First-principles data

## m-hafnium dioxide, O vacancy adjacent to a S dopant on an O site, charge -1, spin 1/2, on the O site with 3 Hf at a mean 2.08 Å and the O site with 3 Hf at a mean 2.08 Å, about C1 symmetry, nucleus: Hf with 5 O at 2.12 to 2.37 Å and 1 S at 2.37 Å, with the most spin
DFT-HSE06 results
remark: this charge is never the stable one
net spin on the atom (in its Voronoi cell): 0.411 electrons
net s spin on the atom (in its PAW sphere): 0.003 electrons
net p spin on the atom (in its PAW sphere): 0.004 electrons
net d spin on the atom (in its PAW sphere): 0.316 electrons

## C [Fd-3m], Au on C's site, charge -2, spin 1/2, about Cs symmetry, nucleus: Au with 7 C at 1.91 to 2.53 Å, part of the defect, 1.92 Å from the atom with the most spin
DFT-HSE06 results
net spin on the atom (in its Voronoi cell): 0.261 electrons
net s spin on the atom (in its PAW sphere): -0.002 electrons
net p spin on the atom (in its PAW sphere): 0.130 electrons
net d spin on the atom (in its PAW sphere): 0.165 electrons